HSE06 run on Be3O4Zn [I-42m, no. 121], (100)-oriented surface, 8.0 Å film finished: surface energy γ = 3.10 J/m²
PBEsol run on Pd5Au2Sb [I4/mmm], (100) surface, 8.2 Å film finished: surface energy γ = 1.49 J/m²